First-principles data

| Compound | Symmetry | Theory | P-type doping limit above the valence-band top [eV] | N-type doping limit below the conduction-band bottom [eV] |
|---|---|---|---|---|
| rhombohedral lithium niobate | #161 | the study of doping limits (r²SCAN, against HSE06's band edges) | 2.18 | 0.48 |